DFT results

Calculations on InGaO3 in R32 (-1.5% biaxial strain in the (11-20) plane) with DFT-PBE yield a (11-20) out-of-plane strain of 1.306 %.
Calculations on hexagonal Mg2Ni (-0.5% biaxial strain in the (11-20) plane) with DFT-PBEsol yield a (11-20) out-of-plane strain of 0.325 %.
With DFT-PBEsol, we obtain for Sn3C2Ge in P6_3mc (+3% biaxial strain in the (11-20) plane) a (11-20) out-of-plane strain of -2.090 %.
With DFT-PBEsol, we obtain for In2GaAlO6 in P-6m2 (+2% biaxial strain in the (11-20) plane) a (11-20) out-of-plane strain of -1.848 %.